DFT results

Compound & System & Theory & Remark & Common logarithm of k_des in s⁻¹ for the molecularly adsorbed species leaving intact at 150 °C \\
\hline
a-HfO2 with an OH site density of 6.7 sites/nm² & HfCl4 adsorbed on a full inhibitor layer of pivalic acid (bound by tBuCOOH + OH* → C5H9O2* + H2O; 3.3 per nm²), 1.19 nm² supercell & transition-state theory on r2SCAN+rVV10 & not checked against measurements; it binds more strongly between the inhibitors; one patch of a glass that a learned potential made; rates may be too high at low temperature; with estimated vibrations & 12.4 \\